DFT results

HSE06 gives a neutral Si interstitial (Si_i) in barium magnesium platinum silicide (BaMg2PtSi) (space group No. 107) (supercell of 25 atoms) (remark: doubtful: the average over energy may be far from the value at the Fermi level itself, and can even change the other way) a density of states within about 0.4 eV of the Fermi energy of 0.304 states/eV per atom.

BLYP predicts that a vanadium substitutional on Cd (site 1 of 6) in magnesium cadmium telluride (MgCd6Te7) (space group No. 160) (on 1 of 18 sublattice sites) (remark: doubtful: the moment doesn't fit the electron count, so bands are partly filled on this k-mesh) has a total spin magnetic moment of the cell of 2.871 μ_B and a largest single-site spin moment (m_max) of 2.667 μ_B.

GGA-PBEsol predicts that a (110)-oriented film of Sc-Co-Ga compound Sc2CoGa (~9 Å thick, outermost Ga replaced by Ru) has a density of states within about 0.2 eV of the Fermi energy of 1.000 states/eV per atom and an electron spin polarization in an energy window around EF of -1.44 %.

mBEEF gives a Sb substitutional on B (Sb_B) in cubic boron arsenide (space group No. 216) (on 1 of 27 sublattice sites) (remark: doubtful: it includes the strain energy of another functional's geometry) a ΔE_sub of 5.89 eV.

HSE06 predicts that a (11-20)-oriented surface of V-Ni-Ga compound VNiGa (space group No. 194) (slab thickness = 8.2 Å) (remark: doubtful: it includes the strain energy of another functional's geometry) has a specific surface energy of 1.90 J m-2.

r²SCAN predicts that Ge3 Si2 Sn1(100) (space group No. 12) (17.2 Å thick hydrogen-passivated film) has a slab thickness between the outermost non-H nuclei of 15.69 Å and a closest contact distance among atoms other than hydrogen of 2.344 Å.

GGA-PBEsol gives a (010)-oriented film of Ba-Au compound Ba3Au4 (~12 Å thick, outermost Au replaced by Ag) a density of states within about 0.2 eV of the Fermi energy of 0.593 states/eV per atom.

r²SCAN+rVV10 predicts that the (101) surface of La2Sc4Ge3O2 (space group I4/mmm) (8.4 Å film) has a specific surface energy of 1.40 J m-2.